Compound, Space group, System, Method, Remark, Result
the aqueous cleavage of the Si-O bond of Si(OH)3-OH by water, -, "4 further explicit waters, in pure water, associative path", ωB97M-V/SMD//B3LYP-D4, "this method missed its lab check; in ωB97M-V/SMD it lies below a neighboring minimum, so is no barrier from that side", "Gibbs free energy of the first transition state (Si-O bond formation and H transfer) relative to the separated reactants at 25 °C 78.4 kJ mol⁻¹; G(TS2, 2 H transfers) − G(separated reactants) at 25 °C 87.9 kJ mol⁻¹"
sphalerite (zinc monosulfide), -, "Pb substitutional on Zn, lowest-energy structure taken separately for each charge", HSE06, not checked against measurements, "hydrostatic strain-induced shift in formation energy for charge state q = 0 at ΔV/V = -1.5% 172 meV; hydrostatic strain-induced shift in formation energy for charge state q = 0 at ΔV/V = +1.5% -167 meV; ΔE_form (-2% biaxial strain, (001) plane, q = 0) 178 meV; ΔE_form (+2% biaxial strain, (001) plane, q = 0) -193 meV; formation energy change ΔE_form of the defect in charge state 0 (uniaxial stress ∥ [110], -1% strain) 43 meV; formation energy change ΔE_form of the defect in charge state 0 (uniaxial stress ∥ [110], +1% strain) -51 meV"
cubic yttrium sesquioxide, "Ia-3, No. 206", "Co substitutional on Y, lowest-energy structure taken separately for each charge", r2SCAN, its two charges lie on unlike sites or axes; not checked against measurements, "(1-/2-) charge transition level above the VBM 3.95 eV; ∂(ε(-1/-2) − E_VBM)/∂P 58 meV/GPa; pressure dependence of the (-1/-2) level depth below E_C, d(E_C − E_T)/dP -31 meV/GPa"
amorphous SiO2 with 4.1 OH per nm², -, "band of the Si-O stretch of OH bonded to Si (mixed with the motion of the slab's own bonds; the lower in wavenumber of 2 such; one mode per cell) at the reacting site before the step O-H* + O-HfI3* → (O)2HfI2* + HI (earlier: HfI4 binds at O-H and loses I as HI), 1.5 nm² cell", rev-vdW-DF2, "not checked against measurements; one small patch, and a learned potential made the glass", surface-normal component of the infrared intensity per cell 17 km/mol
diamond-cubic germanium, -, "pair made of a substitutional Al atom and a H interstitial defect, lowest-energy structure taken separately for each charge", r2SCAN, -, "defect relaxation volume for q = 0 12.4 Å^3; (dE_f/dε_∥)_min over orientations, (001) biaxial strain, tension positive, q = 0 -72 meV/%; largest (most positive or least negative) strain derivative of the formation energy among defect orientations, (001) biaxial tension, q = 0 -71 meV/%; dE_f/dε for uniaxial stress ∥ [110] (ε > 0 in tension, q = 0, min. over orientations) -43 meV/%; highest slope of formation energy vs. tensile strain among defect orientations, uniaxial stress along [110], charge 0 -28 meV/%"
"SnS-type monolayer of SiGeTe2 (Si and Te above, Ge and Te below)", -, "saddle point of whole-cell coherent switching, frozen lattice", r²SCAN+rVV10, not checked against measurements, d_min(Ge–Te) for Ge with CN = 5 2.68 Å; max d(Ge-Te) for CN(Ge) = 5 3.18 Å; d_min(Si–Te) for Si with CN = 5 2.62 Å; max d(Si-Te) for CN(Si) = 5 3.24 Å
free-standing 2H-WS2 ML with Sn at one W site and an H atom adsorbed beside it, -, -, r²SCAN+rVV10, the same atoms are lower as another defect; such values missed their lab check, (1+/0) charge transition level above the VBM 0.20 eV; (1+/0) charge transition level below the CBM 1.78 eV; ε(+1/0) − E_vac -5.76 eV; (0/1-) charge transition level above the VBM 1.03 eV; (0/1-) charge transition level below the CBM 0.94 eV; ε(0/-1) − E_vac -4.92 eV
bare r-TiO2(110) (rutile phase), -, "C atom (in C5HF6O2; bonded to H and 2 C) of reacted hexafluoroacetylacetone (enol) (split into C5HF6O2 (on Ti) and H (on O)), adsorbed at an areal density of 0.87/nm²", r²SCAN ΔSCF on r²SCAN+rVV10 geometries, not checked against measurements; other products may be lower, C 1s XPS chemical shift with respect to gaseous hfacH (C bonded to H and 2 C) -1.33 eV; initial-state part of the C 1s shift (relative to C bonded to H and 2 C in gaseous Hhfac) 0.22 eV; final-state (screening) part of the C 1s shift (relative to C bonded to H and 2 C in gaseous Hhfac) -1.55 eV
"SiOₓ glass (x = 1.75, simulated as Si40O70)", -, "reaction Si-O + H2 → Si-H + H-O of one molecule with one Si-O bond, representative scissile bond of 1.62 Å, attacked Si center 4-fold coordinated by O, departing O 2-fold by Si with a bond angle of 125°", r²SCAN+rVV10, this method missed its lab check on reaction energies; the glass is a bond-switching model, "reaction free energy ΔG (T = 25 °C, p = 1 bar for each gas) 2.16 eV; reaction free energy ΔG (T = 400 °C, p = 1 bar for each gas) 2.65 eV; reaction free energy ΔG (T = 900 °C, p = 1 bar for each gas) 3.29 eV"
clean (0001) surface of cobalt, -, "N atom (in C6H18N3Si; bonded to 2 C and Si, and to Co of the surface; one of 2 alike) of reacted SiH(NMe2)3 (split into C6H18N3Si (on Co) and H (on Co)), adsorbed at an areal density of 1.19/nm²", r²SCAN ΔSCF on r²SCAN+rVV10 geometries, not checked against measurements; other products may be lower, "E_B(N 1s) + Φ(adsorbate-free surface) − E_B(N 1s, N bonded to 2 C and Si in gas-phase SiH(NMe2)3) 0.00 eV"
cubic gallium monoarsenide, -, "pair made of an O substitutional on As and a H interstitial defect, charge +1, spin 1/2, about Cs symmetry, nucleus: As with 4 Ga at 2.45 to 2.46 Å, 2.45 Å from the atom with the most spin", r²SCAN on HSE06 geometries, this charge is never the stable one; the isotropic part lacks core polarization; in a test radical the isotropic part was over 25% off the all-electron value, ⁷⁵As isotropic hyperfine coupling constant a_iso 55.5 MHz; ⁷⁵As dipolar hyperfine coupling A_dip (A∥ = A_iso + 2A_dip) 14.3 MHz
the gas-phase oxidative addition CoCl2 + CH3OH → CoH(CH3O)Cl2, -, -, PW6B95-D3(BJ) on a saddle from the learned potential OrbMol-v2, not checked against measurements; DFT didn't confirm this saddle, transition-state electronic energy relative to the separated reactants (quartet path) 220.3 kJ/mol
CH2 adsorbed on Si-terminated CoSi2(111) precovered with 2.7 Co per nm², -, 1.12 nm² surface supercell, rev-vdW-DF2, this method missed its lab check on clean surfaces, ΔE_f [CH4(g)/H2(g) reference] 0.84 eV; shift in adsorption energy vs. the clean surface (positive if weaker) 0.05 eV
single Sb atom adsorbed on clean InP(110), -, -, transition-state theory on r²SCAN+rVV10, this method missed its lab check on barriers; a lower route may have been missed, adatom hop rate per path along the easy diffusion direction at 25 °C 90000 s⁻¹; adatom hop rate per path along the easy diffusion direction at 100 °C 2.7e+06 s⁻¹; adatom hop rate per path along the easy diffusion direction at 250 °C 1.3e+08 s⁻¹; adatom hop rate per path along the easy diffusion direction at 400 °C 1.1e+09 s⁻¹
complex between the products NbH2F3 and HF of the gas-phase NbHF4 + H2 protolysis, -, spin singlet, ωB97M-V//ωB97X-D3(BJ), not checked against measurements, "enthalpy minus the summed enthalpies of the isolated reactants, all at 298 K 127.3 kJ mol⁻¹"
(100) twin-boundary diffusion of the O vacancy in monoclinic ZrO2, -, defect charge 0, DD-PBE0, "the same calculation in r2SCAN missed its lab check; a carrier is delocalized, so it depends on the cell's size; not relaxed in its magnetic state", "migration barrier along the easiest direction, referenced to bulk -0.15 eV; migration barrier in the easiest direction minus the bulk's, plus the segregation energy -0.12 eV"